Q: What does r2SCAN ΔSCF on r2SCAN+rVV10 geometries give for a P atom (bonded to 3 H, and to Hf of the surface) of intact adsorbed PH3 on bare, unpassivated (001) surface of the monoclinic polymorph of HfO2 (adsorption density 0.95 nm⁻²) (remark: its lab check passed, but had no case like this; the surface is metastable, as it has a lower form)?
A: The P 2p3/2 core-level binding energy (CLBE, from the surface's pre-adsorption vacuum level, aligned to one measured peak) is 137.01 eV.

Q: What does HSE06 ΔSCF on r2SCAN+rVV10 geometries give for a surface P atom (bonded to 3 In, and to O of the adsorbate; 0.2 Å below the adsorbate-free surface's top heavy atom; one of 2 alike) beside intact adsorbed RuO4 on clean InP(110) surface (adsorption density 0.68 nm⁻²) (remark: its lab check passed, but had no case like this; partly dissociated, with a bond stretched by over 18%; at best metastable, as a reacted form is lower)?
A: The P 2p3/2 core-level binding energy (CLBE, from the surface's pre-adsorption vacuum level, aligned to one measured peak) is 134.70 eV and the P 2p3/2 BE shift from the substrate signal is 1.36 eV.

Q: What does r2SCAN ΔSCF on r2SCAN+rVV10 geometries give for a P atom (in C4H10O2P; bonded to 2 O and C, and to W of the surface) of reacted BuPO3H2 (split into C4H10O2P (on W) and OH (on W)) on bare W(110) surface (adsorption density 0.67 nm⁻²) (remark: its lab check passed, but had no case like this; other products may be lower)?
A: The BE(P 2p3/2) relative to the Fermi edge with single-line experimental calibration is 131.82 eV.

Q: What does r2SCAN ΔSCF on HSE06 geometries give for an added P atom (bonded to 2 Si at 2.23 to 2.24 Å and 1 Al at 2.64 Å; 0.5 Å into the Si from the interface) at a Si dangling bond (backed by two Si and one O) with P in place of the Si (charge -2; 0.5 Å into the Si from the interface) in a stack of Si(001)–Al2O3 interface (remark: atoms' shifts narrowly missed their lab check; one small model of the interface; includes a wider rearrangement of the stack; the defect has rebonded away from its first site)?
A: The Si-VBM-referenced P 2p3/2 binding energy Eb with single-line calibration to experiment is 126.94 eV.